DFT results

hybrid DFT (HSE06) gives WVO$_{4}$ in I4$_{1}$md, #109 a theoretical E$_{g}$^dir of 0.92 eV. DFT (r2SCAN) gives MgHf2N3 in Pnma an unscreened plasma energy of the conduction electrons of 5.03 eV, a smallest eigenvalue of the unscreened plasma frequency tensor of 4.27 eV, a lowest-energy plasmon of 2.38 eV, an optical transparency window width ΔE above the plasmon of 1.02 eV, a −Re(ε)/Im(ε) at a wavelength of 633 nm of 0.89 and a percentage of solar radiation absorbed by an opaque slab of 45 %. DFT (r2SCAN) predicts that Pt$_{9}$CoSc$_{2}$ in P4/mmm, #123 has an average Bader charge of Sc of 1.72 e, an average Bader charge of Co of 0.80 e and an average Bader charge of Pt of -0.47 e. DFT (r2SCAN) predicts that Al$_{2}$ZnMgSc$_{4}$ in R$\bar{3}$m, #166 has an absorption cross section per unit volume of a small sphere in water from 400 to 700 nm of 17 μm²/μm³ and an absorption cross section per unit volume of a small sphere in water from 700 to 1350 nm of 3.8 μm²/μm³. DFT (r2SCAN) predicts that Ru$_{7}$Hf$_{4}$Si$_{6}$ in Im$\bar{3}$m, #229 has a DOS at the Fermi level of 0.38 per eV per atom. DFT (r2SCAN) gives Ag$_{6}$YF$_{12}$ in R$\bar{3}$, #148 a DOS at the Fermi level of 0.28 per eV per atom. r²SCAN+rVV10 gives BaAtCl in Pnma a mean Ba Bader volume of 27.2 Å³, a mean At Bader volume of 49.7 Å³ and a mean Cl Bader volume of 30.4 Å³. DFT (r2SCAN) predicts that Pt$_{12}$Ni$_{3}$V in P4/mmm, #123 has a number of electrons in occupied 3d states per V atom of 3.8, an occupied V 3d band center relative to the Fermi level of -2.42 eV, a number of electrons in occupied 3d states per Ni atom of 8.7, an occupied Ni 3d band center relative to the Fermi level of -1.92 eV, a number of electrons in occupied 5d states per Pt atom of 8.9 and an occupied Pt 5d band center relative to the Fermi level of -3.73 eV.